At the r²SCAN level, a Zn atom (bonded to 4 O; 3.33 Å from the defect) at an O vacancy holding one H (charge -1; as H on metal; the missing O was bonded to 1 Ga and 2 Zn; nearest metals Ga at 1.7 Å, Zn at 1.9 Å, Zn at 2.1 Å, Ga at 3.2 Å and Ga at 3.6 Å) in amorphous InGaZnO4 (remark: not checked against measurements; a learned potential made the glass; it may ionize in a larger cell; metals trap two of the electrons, and in HSE06 such forms are almost never as stable as charge +1; without the cell's charged background, about 0.2 eV higher per unit of positive charge; with the core hole its sign may differ) shows an initial-state Zn 1s core-level binding energy shift relative to the Zn average in the defect-free film of 0.02 eV and an initial-state contribution to the Zn 1s binding energy shift, referenced to the same atom with no defect present of 0.07 eV.